First-principles data

compound; system; functional; remark; Bader charge on As at the site of attack [e]; q_Bader(leaving Se) [e]; Bader effective charge of the attacking H atom from the molecule [e]; transferred-H Bader charge [e]
amorphous-phase As₂Se₃; reaction As-Se + H2 → As-H + H-Se of one molecule with one As-Se bond, at one 2.44 Å bond picked for a low transition state, with the attacked As bonded to 3 Se, and the leaving Se to 2 As at an angle of 84° to the bond, in the product; r2SCAN+rVV10; a learned potential made the glass; 0.61; -0.14; -0.21; -0.02